crystal  symmetry  system  functional  remark  result  measured
Co₂AlSi₂  P3̄m1  -  GGA-PBEsol  -  DOS within ~0.2 eV of EF 0.303 states/eV per atom  -
Pb₂F₃Cl  R3m  -  GGA-PBE  doubtful  directional harmonic mean hole mass ⟨1/mh*⟩⁻¹ 4.000 mₑ  -
NbWTe4  -  sheet, +3% uniaxial strain in its plane, at right angles to a shortest lattice vector  GGA-PBEsol  -  work function φ 4.99 eV  -
Si₂CGe  I4̄2d  under biaxial strain of +2% in the (001) plane  GGA-PBEsol  -  E(ε) − E(0) 8.160 meV atom⁻¹; average in-plane stress (σxx + σyy)/2 (tensile > 0) 4.322 GPa  -
Li₄GeCO₆  C2  under an applied pressure of 4 GPa  mBJ  -  average electron effective mass 2.04 mₑ  -
Mg₂Cd₃SeTe₄  Cm  [010] axis strained uniaxially by +3%  PET-OMat-S (machine-learned potential)  -  E(ε) − E(0) 3.534 meV atom⁻¹; applied uniaxial stress (σ > 0 for tension) 1.124 GPa  -
LuNbO4  I41/amd  -  PET-OMAD-S (machine-learned potential)  -  volume 14.1 A^3/atom  -
HfSSe  P3m1  +4.5% shear strain between [1-100] and [0001]  PBE+D3(BJ)  -  lowest zone-center optical phonon frequency (negative if imaginary) 109.2 1/cm  -
ordered Sc₀.₅In₀.₅N  R3̄m  under an applied pressure of 12 GPa  GGA-PBEsol  -  lowest zone-center optical phonon frequency (negative if imaginary) 157.2 1/cm; average electronic part of the relative permittivity 8.757  -
ordered In₀.₇₅Al₀.₂₅  P6̄m2  -  LDA (VWN)  doubtful  Fermi velocity averaged over the Fermi surface 9.679 10⁵ m/s  -
ordered Zr₀.₅Ti₀.₅Si  Pmn2₁  under biaxial strain of +1% in the (001) plane  GGA-PBE  -  unit cell dimension a 3.764 Å; cell parameter along the b axis 6.840 Å; lattice parameter c 5.157 Å; theoretical density 4.884 g/cm³; average nearest-neighbour interatomic distance 2.557 Å; minimum first-shell coordination distance d_min of Si 2.457 Å  -
TiAl3N4  P-43m  -  LDA  -  theoretical density 3.620 g/cm³; average nearest-neighbour interatomic distance 1.896 Å; unit cell dimension a 4.393 Å; mean Ti-site bond distance (CN = 4) 1.943 Å  -
4H-carborundum  P6₃mc  under biaxial strain of +1% in the (0001) plane  HSE06@PBE  -  calculated minimum vertical band gap 4.414 eV  unstrained SiC (3C, F-43m): smallest direct gap = 6.0 eV (298 K)
HfZrTi₂O₈  C2/m  under biaxial strain of -1% in the (100) plane  r²SCAN  -  directional harmonic mean hole mass ⟨1/mh*⟩⁻¹ 2.095 mₑ; E(ε) − E(0) 2.450 meV atom⁻¹; average in-plane stress (σxx + σyy)/2 (tensile > 0) -3.213 GPa  -
Fe₃GaO₆  R3  -  GGA-PBEsol  doubtful: it includes the strain energy of another functional's geometry  ΔEf -1.40 eV per atom  -
GaAl₄P₄As  R3m  under an applied pressure of 8 GPa  PET-OMat-S (machine-learned potential)  -  volume 19.6 A^3/atom  -
Bi₄PO₄I  C2/m  -  LDA  doubtful: it includes the strain energy of another functional's geometry  ΔEf -1.05 eV per atom  -
In₂GaAlN₄  Cm  [100] axis strained uniaxially by -2%  GGA-PBE  -  distance from Ga to its farthest first-shell neighbor 2.024 Å; average transverse strain 0.542 %  -
MgHg₂Te₃  I4̄m2  -  GGA-PBEsol  doubtful: the gap is so narrow that the bands may be crossed or inverted  calculated minimum vertical band gap 0.116 eV  -
MgAu₄Sn  F4̄3m  -  MACE-MPA-0 (machine-learned potential)  -  shear modulus (VRH average) 8.36 GPa; VRH-averaged elastic modulus E 24.27 GPa; c11 88.81 GPa; c12 82.11 GPa; c44 15.14 GPa  -
V3MoO6  R3  +2.4% biaxial strain in the (0001) plane  r²SCAN  -  volume 10.4 A^3/atom  -
MgCr₄Se₈  R3m  -  r²SCAN  doubtful: it includes the strain energy of another functional's geometry  ΔEf -0.81 eV per atom  -
HfW₂CN₂  P3m1  -  r²SCAN  -  unit cell dimension a 3.066 Å; lattice parameter c 7.952 Å; theoretical density 15.04 g/cm³; average nearest-neighbour interatomic distance 2.171 Å; minimum first-shell coordination distance d_min of Hf 2.216 Å  -
MgSn₂Cd₂S₅  Imm2  (010) plane strained biaxially by +1.6%, remaining dimensions unchanged  GGA-PBEsol  -  DOS within ~0.2 eV of EF 0.136 states/eV per atom; E(ε) − E(0) 5.226 meV atom⁻¹; average in-plane stress (σxx + σyy)/2 (tensile > 0) 2.585 GPa  -